compound; space group; case; functional; remark; result
Ga interstitial in hydrogenated amorphous silicon carbonitride (a-SiCN:H, 21 at.% H); -; q = 0, ensemble mean over amorphous models, lowest-energy site in each; PBEsol on r2SCAN geometries; "not checked against measurements; the glass is a bond-switching model; the guest binds to a flaw of the glass in some cells; the glass settled further in some cells"; "solution energy relative to bulk Ga 1.17 eV; solution energy relative to a free Ga atom -1.89 eV"
Ti2CN; I41/amd; Au migration by the vacancy mechanism, an ordered alloy, on Ti's site, paired with a vacancy of Ti; r2SCAN; this method missed its lab check; extrinsic diffusion activation energy (fixed vacancy concentration) 2.60 eV
tetragonal ruthenium dioxide; P4_2/mnm; rutile type, shear system (110)[001], other stress components held at zero; r2SCAN; "not checked against measurements; run without spin, though a magnetic state lies lower at the highest stress; in r2SCAN an instability sets in before the peak; the crystal gives way abruptly"; γ_eng at τ_peak 28.9 %
a-C:H with a hydrogen content of 36 at.% (simulation cell C96H54); -; reaction C-C + HBr → C-Br + H-C of one molecule with one C-C bond, at one representative 1.58 Å bond, attacked C coordinated to 2 H and 2 C, leaving C coordinated to 1 H and 3 C at 101°, 106° and 113° to that bond; r2SCAN+rVV10; the glass is a bond-switching model; "zero-point energy correction to the pre-reaction complex energy (relative to the free gas and the empty glass) 0.06 eV; ZPVE contribution to the reaction energy ΔEr (w.r.t. the gas-phase reactant and guest-free glass) 0.15 eV"
bare (111) surface of cubic bixbyite Y2O3; -; "etch step *YCl + HCl(g) → *YCl-Cl + H (on 1 O) (HCl splitting its H-Cl bond; once the site has reacted with 1 HCl), simulation box with 1.94 nm² in-plane area"; HSE06-D3(BJ)//r2SCAN+rVV10; -; "calculated HOMO–LUMO gap of the thin slab before the step, including surface states 4.38 eV; highest occupied orbital energy of the initial slab on the absolute vacuum scale -6.44 eV; vacuum-aligned LUMO level of the starting slab -2.06 eV; calculated electronic gap of the thin slab model with surface-bound products, counting surface states 4.40 eV"
ZrSiO4; I41/amd; vacancy of O next to a vacancy of O, charge -3, spin 1/2, about C1 symmetry, nucleus: Zr with 6 O at 2.13 to 2.72 Å and 1 Zr at 3.09 Å, 3.09 Å from the atom with the most spin; r2SCAN on HSE06 geometries; "hardly checked against measurements for such a metal; much of the isotropic part may be the PAW potential's error; the isotropic part is numerically unsure by about 3 MHz; the orbital term is left out, and may be large; the isotropic part lacks core polarization; in a test radical the isotropic part was over 25% off the all-electron value"; isotropic hyperfine parameter a for zirconium-91 -42.2 MHz
amorphous In-Zn oxide (In:Zn = 1:3); -; "Zn atom (neighbours O at 1.88, 1.89 and 1.90 Å; nearest metal Zn at 2.74 Å; 2.22 Å from the defect) at an O vacancy (charge +2; the missing O was bonded to 1 In and 3 Zn; nearest metals Zn at 2.2 Å, Zn at 2.2 Å, In at 2.6 Å, Zn at 2.6 Å and Zn at 3.5 Å)"; LAK on r2SCAN geometries; "such values missed their lab check; a learned potential made the glass"; "nuclear quadrupole coupling constant C_Q of ⁶⁷Zn 55.0 MHz; EFG tensor asymmetry 0.11"
the reaction Ir(C2H4)2(acac)* → Ir(C2H4)(acac)* + C2H4* on Ir(111) precovered with 7.4 O per nm²; -; 1.61 nm² cell, acac: acetylacetonate; rev-vdW-DF2; "this method missed its lab check on clean surfaces' barriers; the clean surface's value is doubtful; it binds differently on the clean surface"; transition-state energy relative to that on the clean surface, both referenced to the gas phase 1.49 eV